Simulation summary

formula & space group & system & functional & electron affinity [eV] \\
\hline
α-HGaO$_{2}$(010) surface & Pnma, orthorhombic & 6.0 Å thick film & PBE & 4.34 \\
BeSnP2 & I-42d & (110) surface, 9.5 Å film & PBE & 4.66 \\